{"compound": "Ba2Ta2O7", "space_group": "Cmcm", "system": "temperature: 1600", "method": "PET-MAD, by classical dynamics", "average coefficient of linear thermal expansion between 300 K and 1600 K from MD simulations using a universal machine-learning potential [ppm/°C]": 16.2}
{"compound": "ScNi2Si2", "space_group": "#139", "system": "temperature: 1600", "method": "PET-MAD, by classical dynamics", "average coefficient of linear thermal expansion between 300 K and 1600 K from MD simulations using a universal machine-learning potential [ppm/°C]": 14.2}